DFT results

hexagonal ZrNi₆P₄ in P-6m2, no. 187
functional: SevenNet-l3i5 (machine-learned potential)
V/N: 12.0 Å³ per atom

tetragonal BaHfN₂ in P4/nmm, no. 129
functional: r2SCAN+SOC
formation energy: -1.57 eV atom⁻¹

trigonal PbGe₂SSe₂ in P-3m1, no. 164
functional: DFT (PBEsol)
compression modulus: 62 GPa

hexagonal La₂AuZnSi₂ in P-6m2, no. 187
functional: hybrid DFT (HSE06)
remark: doubtful: it includes the strain energy of another functional's geometry
formation energy: -0.80 eV atom⁻¹